Q: What does revTPSS give for HfZrSnSe$_{6}$ in #149 (-1% (0001) biaxial strain) (remark: doubtful: the gap is so narrow that the bands may be crossed or inverted)?
A: The calculated smallest direct gap is 0.339 eV.

Q: What does DD-r²SCANH+SOC give for Cs3Ag2Cl2Br3 in I4/mmm (+1% uniaxial strain along [110])?
A: The calculated smallest direct gap is 5.657 eV.